3C-SiC crystal (F-43m) with 1.5×10²¹ indium atoms per cubic centimeter incorporated on 3.12% of its silicon sites, regularly spaced neutral dopants, constrained to the pristine r2SCAN cell, no SO coupling by r2SCAN meta-GGA (remark: not checked against measurements; its carriers are neither clearly free nor bound) => total moment μ<sub>tot</sub> per dopant 0.71 Bohr magnetons, magnetic moment of the indium atom 0.04 Bohr magnetons, spin moment on the atoms adjacent to In 0.18 Bohr magnetons
InGaZnO<sub>4</sub> (space group R3m) doped with 3.1×10²¹ cm⁻³ Nb on 25% of the Zn sites, ordered uncharged dopants in a crystal with separate gallium and zinc layers, r2SCAN-optimized lattice of the undoped material, spin-orbit effects ignored by r2SCAN meta-GGA (remark: not checked against measurements) => total moment μ<sub>tot</sub> per dopant 2.01 Bohr magnetons, magnetic moment of the niobium atom 1.49 Bohr magnetons, spin moment on the atoms adjacent to Nb 0.07 Bohr magnetons
Si3Ge (P-4m2) with N on 6.25% of the Ge sites (7.5×10²⁰ cm⁻³), ordered alloy, periodic array of neutral dopants, at the undoped r2SCAN lattice, site symmetry m, no spin-orbit coupling by HSE06 on r2SCAN geometries (remark: not checked against measurements; another form is close in energy, and other methods may prefer it) => total moment μ<sub>tot</sub> per dopant 1 Bohr magnetons, magnetic moment of the nitrogen atom 0.05 Bohr magnetons, spin moment on the atoms adjacent to N 0.23 Bohr magnetons
InGaZnO<sub>4</sub> (space group R3m) doped with 3.1×10²¹ cm⁻³ Nb on 25% of the In sites, crystal with Ga and Zn in separate layers, periodic array of neutral dopants, at the undoped r2SCAN lattice, site symmetry 3m, no spin-orbit coupling by HSE06 on r2SCAN geometries (remark: not checked against measurements; another form is close in energy, and other methods may prefer it; its carriers are neither clearly free nor bound) => total moment μ<sub>tot</sub> per dopant 1.77 Bohr magnetons, magnetic moment of the niobium atom 1.25 Bohr magnetons, spin moment on the atoms adjacent to Nb -0.06 Bohr magnetons
SnO<sub>2</sub> (tetragonal, P42/mnm) with 4.17% Mo occupancy of the Sn site (1.1×10²¹ cm⁻³), regularly spaced neutral dopants, constrained to the pristine r2SCAN cell, no SO coupling by TASK on r2SCAN geometries (remark: not checked against measurements) => total moment μ<sub>tot</sub> per dopant 2 Bohr magnetons, magnetic moment of the molybdenum atom 1.80 Bohr magnetons, spin moment on the atoms adjacent to Mo -0.11 Bohr magnetons
bulk GaN (P63mc) in which silicon occupies 6.25% of the nitrogen positions (impurity density 2.7×10²¹ cm⁻³), regularly spaced neutral dopants, constrained to the pristine r2SCAN cell, no SO coupling by TASK on r2SCAN geometries (remark: not checked against measurements) => total moment μ<sub>tot</sub> per dopant 0.56 Bohr magnetons, magnetic moment of the silicon atom 0.13 Bohr magnetons, spin moment on the atoms adjacent to Si 0.10 Bohr magnetons
B-doped 4H-SiC (P6₃mc, 1.56% of C sites substituted, 7.6×10²⁰ cm⁻³), ordered array of neutral impurities on quasi-cubic (k) sites, 4 nearest-neighbor Si, pure host's r2SCAN lattice, local symmetry 3m, spin-orbit coupling neglected by HSE06 on r2SCAN geometries (remark: not checked against measurements; another form is close in energy, and other methods may prefer it; its carriers are neither clearly free nor bound) => total moment μ<sub>tot</sub> per dopant 1 Bohr magnetons, magnetic moment of the boron atom 0.15 Bohr magnetons, spin moment on the atoms adjacent to B 0.10 Bohr magnetons
GaN in the P63mc structure containing 6.1×10²⁰ silicon impurities per cubic centimeter on 1.39% of the nitrogen lattice positions, regularly spaced neutral dopants, constrained to the pristine r2SCAN cell, no SO coupling by LAK on r2SCAN geometries (remark: not checked against measurements) => total moment μ<sub>tot</sub> per dopant 1 Bohr magnetons, magnetic moment of the silicon atom 0.19 Bohr magnetons, spin moment on the atoms adjacent to Si 0.16 Bohr magnetons
3C-SiC (F-43m) with N on 0.926% of the Si sites (4.5×10²⁰ cm⁻³), periodic array of neutral dopants, at the undoped r2SCAN lattice, site symmetry 3m, no spin-orbit coupling by LAK on r2SCAN geometries (remark: not checked against measurements) => total moment μ<sub>tot</sub> per dopant 1 Bohr magnetons, magnetic moment of the nitrogen atom 0.20 Bohr magnetons, spin moment on the atoms adjacent to N 0.30 Bohr magnetons
β-phase Ga<sub>2</sub>O<sub>3</sub> (C2/m) doped on Ga sites to W/(W + Ga) = 2.5 at.% (9.5×10²⁰ W atoms/cm³), charge-neutral periodic doping, site bonded to 6 oxygen atoms, cell fixed to the undoped r2SCAN lattice, no spin-orbit interaction by TASK on r2SCAN geometries (remark: not checked against measurements) => total moment μ<sub>tot</sub> per dopant 3 Bohr magnetons, magnetic moment of the tungsten atom 2.41 Bohr magnetons, spin moment on the atoms adjacent to W 0.00 Bohr magnetons
hexagonal MoSe<sub>2</sub> (2H, P63/mmc) with 12.5% V occupancy of the Mo site (2.0×10²¹ V atoms/cm³), non-SOC calculation, bulk layered phase, ordered array of charge-neutral dopants, undoped lattice constants from r2SCAN+rVV10 by r2SCAN on r2SCAN+rVV10 geometries (remark: not checked against measurements) => total moment μ<sub>tot</sub> per dopant 0.55 Bohr magnetons, magnetic moment of the vanadium atom 0.44 Bohr magnetons, spin moment on the atoms adjacent to V -0.08 Bohr magnetons
Te-doped Ge (Fd-3m, 2.0×10²⁰ cm⁻³, 0.463 at.% substitutional Te), periodic arrangement of neutral dopant atoms, undoped bulk r2SCAN cell dimensions, without spin-orbit coupling, E<sub>CBM</sub> evaluated at L by LAK on r2SCAN geometries (remark: not checked against measurements; its carriers are neither clearly free nor bound) => total moment μ<sub>tot</sub> per dopant 0.83 Bohr magnetons, magnetic moment of the tellurium atom 0.00 Bohr magnetons, spin moment on the atoms adjacent to Te 0.30 Bohr magnetons
3C-SiC crystal (F-43m) with 1.5×10²¹ aluminum atoms per cubic centimeter incorporated on 3.12% of its carbon sites, regularly spaced neutral dopants, constrained to the pristine r2SCAN cell, no SO coupling by r2SCAN meta-GGA (remark: not checked against measurements) => total moment μ<sub>tot</sub> per dopant 1 Bohr magnetons, magnetic moment of the aluminum atom 0.14 Bohr magnetons, spin moment on the atoms adjacent to Al 0.19 Bohr magnetons
InGaZnO<sub>4</sub> (space group R3m) doped with 1.4×10²¹ cm⁻³ W on 11.1% of the In sites, gallium and zinc occupying different crystal layers, neutral dopant superlattice, r2SCAN cell parameters of the undoped host, site symmetry m (C<sub>s</sub>), SOC excluded by r2SCAN meta-GGA (remark: not checked against measurements; its carriers are neither clearly free nor bound) => total moment μ<sub>tot</sub> per dopant 2.5 Bohr magnetons, magnetic moment of the tungsten atom 1.94 Bohr magnetons, spin moment on the atoms adjacent to W 0.02 Bohr magnetons
SnO2 (P42/mnm) with Mo on 2.08% of the Sn sites (5.7×10²⁰ cm⁻³), periodic array of neutral dopants, at the undoped r2SCAN lattice, no spin-orbit coupling by TASK on r2SCAN geometries (remark: not checked against measurements) => total moment μ<sub>tot</sub> per dopant 1.99 Bohr magnetons, magnetic moment of the molybdenum atom 1.80 Bohr magnetons, spin moment on the atoms adjacent to Mo -0.12 Bohr magnetons
SiGe (space group F-43m) doped with N to 1.5×10²¹ cm⁻³ (6.25% substitution of Si), ordered alloy, periodically repeated neutral dopants, lattice constants fixed at the undoped r2SCAN values, no SOC by LAK on r2SCAN geometries (remark: not checked against measurements) => total moment μ<sub>tot</sub> per dopant 0.36 Bohr magnetons, magnetic moment of the nitrogen atom 0.01 Bohr magnetons, spin moment on the atoms adjacent to N 0.11 Bohr magnetons